Calculated properties

trigonal ordered Ga0.5Al1.5NP (space group P3m1, trigonal), (11-20) slab, film thickness 8.7 Å | GAM (remark: doubtful: it includes the strain energy of another functional's geometry) | surface energy: 0.35 J/m2
monoclinic CuSO3 (space group C2/m, monoclinic), neutral Cu self-interstitial, 30-atom simulation cell | rVV10 (remark: doubtful) | net spin moment of the cell: 0.002 μB | largest spin moment on one atom: 0.422 μB
rhombohedral ZrNb2CrC4 (space group R3m, rhombohedral) | DFT-PBEsol (remark: without LO-TO splitting) | top optical phonon: 675 cm-1
tetragonal Pd2CuSn (space group P4/mmm, tetragonal), neutral missing Pd atom (next to 4 Cu, 4 Pd and 4 Sn), pure-element reservoirs, 32-atom supercell | DFT-r2SCAN | defect formation energy: 1.32 eV
tetragonal CdHg2Te3 (space group I-4m2, tetragonal), (100) slab, film thickness 9.2 Å | DFT (LDA) | theoretical smallest direct gap: 0.753 eV
CuBS2 (space group I-42d) | MACE-MPA-0 (machine-learned potential) | bulk modulus: 107 GPa
Zr4PtSi (space group P4/mcc), (101) surface, 4.2 Å film | DFT-HSE06 | work function: 3.69 eV
orthorhombic NiPd3Cu2Sn2 (space group Pmmm, orthorhombic) | optB86b-vdW | density of states within about 0.4 eV of the Fermi level: 0.495 states/eV per atom
CoGaGe, (110) film, ~10 Å thick, indexed on the ordered crystal's axes | DFT-PBEsol | density of states within about 0.2 eV of the Fermi level: 0.680 states/eV per atom
B11 TiAu (space group P4/nmm, tetragonal), Bi substituting for Au, 1 in every 16 substituted | DFT-r2SCAN | lattice constant a: 3.348 Å | lattice constant c: 6.109 Å | mean distance from the doped site to its 14 nearest neighbours: 3.071 Å | change in volume per atom: 1.713 %
orthorhombic TiPt2 (space group Immm, orthorhombic), (010) slab, film thickness 7.5 Å | r2SCAN+SOC | work function: 4.55 eV
monoclinic Y5Fe2 (space group C2/c, monoclinic), (100) slab, film thickness 7.7 Å | DFT-PBEsol | surface energy: 1.15 J/m2
monoclinic PtSn2 (space group P2_1/c, monoclinic), (100) slab, film thickness 12.1 Å | r2SCAN+SOC | theoretical band gap: 0.00 eV
cubic RhBiS (space group P2_13, cubic), Pb substituting for Bi, 1 in every 8 substituted | DFT-HSE06 (remark: doubtful: it includes the strain energy of another functional's geometry) | substitution energy: 0.81 eV
Sn3S2Se4, sheet | DFT-PBEsol | electron affinity: 5.22 eV
monoclinic ScAgP2O7 (space group C2, monoclinic), neutral interstitial Cu, 33-atom simulation cell | TM (remark: doubtful) | net spin moment of the cell: 0.320 μB | largest spin moment on one atom: 0.055 μB
tetragonal MgTl2SnTe4 (space group I-42m, tetragonal), Ga substituting for Sn, 1 in every 4 substituted | DFT-HSE06 | substitution energy: 0.33 eV
Au5Ag4Al (space group P4/mmm) | DFT (LDA) (remark: doubtful: it includes the strain energy of another functional's geometry) | energy of formation: -0.11 eV/atom
LaTa2Fe3 (space group P4/mmm), (110) surface, 8.6 Å film | optPBE-vdW | density of states within about 0.2 eV of the Fermi level: 1.208 states/eV per atom | spin polarisation near the Fermi level: -39.53 % | largest spin moment on one atom: 1.504 μB
BiSbSeTe2, Ge substituting for Sb in a sheet, 1 in every 7 substituted | DFT-HSE06 | theoretical widest gap near the Fermi level: 0.819 eV | largest spin moment on one atom: 0.139 μB
trigonal ordered Hg0.375Zn0.625S0.875Se0.125 (space group P3m1, trigonal) | DFT-HSE06 | theoretical widest gap near the Fermi level: 1.367 eV | theoretical gap between filled and empty levels: 1.367 eV
tetragonal InAl2P2As (space group I-4m2, tetragonal), (100) slab, film thickness 8.0 Å | HISS | electron affinity: 3.96 eV
MgCdZn4O6 (space group C2/m), (100) surface, 6.5 Å film | MACE-MPA-0 (machine-learned potential) | surface energy: 0.79 J/m2
orthorhombic YCoAl2 (space group Cmcm, orthorhombic), (001) slab, film thickness 7.0 Å | r2SCAN+rVV10+SOC | work function: 4.05 eV
tetragonal Cu2SiSe4 (space group I-42m, tetragonal), neutral missing Cu atom, 35-atom simulation cell | DFT-PBEsol | density of states within about 0.4 eV of the Fermi level: 0.681 states/eV per atom
orthorhombic YSc2In3N6 (space group Pmmm, orthorhombic), S substituting for N (next to 4 In and 2 Sc), 1 in every 24 substituted | DFT-HSE06 | substitution energy: 0.69 eV
Mo12PtSi3 (space group Pmmm), neutral Mo vacancy (site 5 of 5), 32-atom cell | DFT-r2SCAN | mean outward shift of the defect site's first shell of neighbours: -0.027 Å | largest shift of a host atom: 0.164 Å
monoclinic ordered Ni3Cu2Al0.5Ga0.5 (space group C2/m, monoclinic) | DFT-HSE06 (remark: doubtful: the cell and its end members may not have kept one structure) | energy of mixing from Ni3Cu2Ga and Ni3Cu2Al in the P-3m1 structure: -0.135 meV/atom
monoclinic MgYAg6 (space group C2/m, monoclinic), Lu substituting for Y, 1 in every 4 substituted | GAM (remark: doubtful: it includes the strain energy of another functional's geometry) | substitution energy: 0.10 eV
ullmannite-type IrSbS, (001) slab, film thickness 15.1 Å | PET-OMat-S (machine-learned potential) | surface energy: 1.05 J/m2
tetragonal NiAu4Zn3 (space group P4/mmm, tetragonal), (110) slab, film thickness 6.6 Å | DFT-PBEsol | work function: 4.92 eV
monoclinic ordered Sr0.75Ca0.25HfO3 (space group Pm, monoclinic), Ti substituting for Hf (site 2 of 2), 1 in every 8 substituted | DFT-PBEsol | substitution energy: 1.12 eV